Computed values

Crystal	Space group	Case	Functional	Remark	Result
CdZn5S3Se3	R3	Va(Zn)^{0} (site 2 of 3), 24-atom cell	PBEsol+U	doubtful	total magnetization of the cell 0.292 Bohr magnetons; largest atomic spin magnetic moment 0.057 Bohr magnetons
Hf5NbRu4	P4/mmm	(110) face, 9.1 Å film	r2SCAN meta-GGA	-	calculated band gap E_g 0.00 eV